First-principles data

MeOH adsorbed on diamond(100)-(2×1), with one H on each dimer atom, adsorbed without dissociation, 0.99/nm²; r²SCAN+rVV10; net atoms-in-molecules (Bader) charge on the adsorbate -0.02 e; vacuum energy level shift on adsorption 0.28 eV
gas-phase ion-pair formation e⁻ + HfF4(NMe3) → HfF4⁻ + NMe3⁺ + e⁻; r²SCAN-D4//ωB97X-D3(BJ) (remark: not checked against measurements); thermodynamic threshold energy at 0 K 8.23 eV
slab model of the orthorhombic Pca21 ZrO2 (011) surface (free-standing, 8 cation layers), bulk polarization along c, 1×2 supercell, OH⁻ on the positive termination and H⁺ on the negative one, each at a coverage of 1 per 76 Å² cell; r²SCAN+rVV10 (remark: not checked against measurements); Δd_1,2/d_bulk (cation layers counted from the positive-polarization face) -27.8 %; Δd_2,3/d_bulk (cation layers counted from the positive-polarization face) 20.2 %; Δd_3,4/d_bulk (cation layers counted from the positive-polarization face) -8.9 %; Δd_4,5/d_bulk (cation layers counted from the positive-polarization face) 7.4 %; Δd_5,6/d_bulk (cation layers counted from the positive-polarization face) -3.7 %; Δd_6,7/d_bulk (cation layers counted from the positive-polarization face) 9.7 %
Ir single atom + 2 V_S (adjacent, both top layer) in free-standing 1H-WS2 monolayer, binding site reached from above, in-plane periodic sheet, 79 atoms per cell excluding the adatom; r²SCAN+rVV10; ε_HOMO relative to E_vac on the atom's side -5.47 eV; E_LUMO vs. vacuum level on the side with the atom -5.00 eV
OH-terminated amorphous SiO2 (4.1 OH nm⁻²), reaction O-H* + RuCp2 → O-Ru(C5H5)* + CpH (RuCp2 = bis(cyclopentadienyl)ruthenium) at a full inhibitor layer of bis(dimethylamino)dimethylsilane (bound by SiMe2(NMe2)2 + H* → SiC4H12N* + C2H7N; 2.1 per nm²), less one molecule per cell,, 1.45 nm² periodic slab model; HSE06-D3(BJ)//r²SCAN+rVV10 (remark: not checked against measurements; one patch of a glass that a learned potential made; the reference layer relaxed to a lower form; the slab has a lower form); ΔE‡ relative to the separated reactants 1.76 eV; activation barrier relative to the adsorbed state 2.57 eV; E_TS(inhibited) − E_TS(uninhibited), each at its best site 0.99 eV; E(adsorbed products) − E(separated reactants) 0.99 eV; ΔE, separated reactants → separated products 2.03 eV
splitting of TiH(NH)F* into TiHF* + NH* on the mixed nitrogen/titanium-terminated TiN(100) surface; RPBE//rev-vdW-DF2 (remark: this method puts whole depositions too far uphill); ΔE_rxn (species adsorbed separately) 2.01 eV
amorphous Si3N4, surface groups: 4.3 NH2/nm² + 4.3 NH/nm², reaction [C2H3O2]* + Hf(OtBu)4 → OtBu* + [C2H3O2]Hf(OtBu)3 (Hf(OtBu)4 = tetrakis(tert-butoxo)hafnium) at a full inhibitor layer of acetic acid (bound by AcOH + NH2* → C2H3O2* + NH3; 4.3 per nm²), less one molecule per cell,, 1.16 nm² periodic slab model; optB88-vdW//r²SCAN+rVV10 (remark: not checked against measurements; an unconfirmed saddle; crowded by its periodic images; its edge-sharing tetrahedra may be unusually reactive; one patch of a glass that a learned potential made; the slab has a lower form); activation barrier relative to the adsorbed state 3.16 eV
isolated neutral Mn–Nb diatomic system, lowest electronic state found, unrestricted calculation; scalar-relativistic MP2 (remark: less sure, as one determinant describes the pair poorly; unlike r2SCAN's); net number of unpaired electrons at 1.6 Å 2
W on In's site with added H near the interface of amorphous Al2O3 on bixbyite In2O3(001), 6.6 Å into the bixbyite In2O3 from interface 1; TASK (remark: one site in one model; the passivant doesn't stay bonded at the defect; an unsure charge correction; the same calculation in HSE06 missed its lab check); position of the +4/+3 defect level above the bixbyite In2O3 valence band maximum 2.01 eV
gas-phase dissociation Mo(allyl)3 → Mo(allyl)2 + allyl; PBE0-D3(BJ)//ωB97X-D3(BJ) (remark: not checked against measurements; a ground state's spin is unsure); D_0 2.52 eV
H–Ge(100)(2×1) with one Ge–H bond per dimer atom, band of the antisymmetric C-H stretch of CH3 bonded to N (2 modes per cell) at the reacting site after the step Ge-H* + SiMe3(NMe2) → Ge-NMe2* + SiHMe3, slab model with a cell area of 1.3 nm²; DFT-PBEsol (remark: not checked against measurements; the product may have lower forms); IR intensity per cell with the field normal to the surface 7.4 km/mol
wurtzite ZnO, Cu–N complex (Cu_Zn–N_O), charge +2, spin 1, about Cs symmetry, nucleus: O with 1 Cu at 1.85 Å and 3 Zn at 1.96 to 2.00 Å, 2.99 Å from the atom with the most spin, mean of 2 alike; PBEsol on HSE06 geometries; isotropic part of the ¹⁷O hyperfine tensor -6.71 MHz; ¹⁷O axial hyperfine parameter b with A∥ = a + 2b -6.20 MHz; ¹⁷O quadrupolar coupling constant C_Q -1.26 MHz; local spin population from Voronoi analysis 0.075 electrons
HF on a GaN(0001) slab with NH2 on three out of four top Ga atoms and NH3 on the others, adsorbed without dissociation, 0.95/nm²; HSE06-D3//r²SCAN+rVV10 (remark: not checked against measurements; the slab has an unscreened polarization field; at best metastable, as a reacted form is lower in r2SCAN+rVV10); electronic adsorption energy ΔE_ads, exothermic negative -0.46 eV
amorphous InGaZnO4 generated with a cooling rate of 270 K/ps, O atom (bonded to 1 In, 1 Ga and 2 Zn at 1.94 to 2.28 Å), defect-free, melt-quenched sample 7; HSE06 on r²SCAN geometries (remark: such values missed their lab check; a learned potential made the glass); C_Q (e²qQ/h) of ¹⁷O 2.53 MHz
amorphous Al2O3 with 7.2 OH per nm², C atom (bonded to H, 2 C and Ru; one of 5 alike) of intact adsorbed RuCpEt(CO)2, coverage 0.90 per nm²; PBEsol ΔSCF on r²SCAN+rVV10 geometries (remark: its lab check passed, but had no case like this; one small patch, and a learned potential made the glass; the surface is metastable, as it has a lower form); C 1s XPS binding energy referred to the vacuum level of the surface before adsorption and calibrated to a single measured peak 290.36 eV
isolated neutral Li–Pt diatomic system, lowest state found, head-on (180° c.m. scattering), c.m. energies; scalar-relativistic LDA (remark: not checked against measurements; lacks spin-orbit coupling, which matters here); minimum internuclear distance at a collision energy of 1 eV 1.435 angstrom; minimum internuclear distance at a collision energy of 3 eV 1.340 angstrom; minimum internuclear distance at a collision energy of 10 eV 1.165 angstrom; minimum internuclear distance at a collision energy of 30 eV 0.967 angstrom; minimum internuclear distance at a collision energy of 100 eV 0.737 angstrom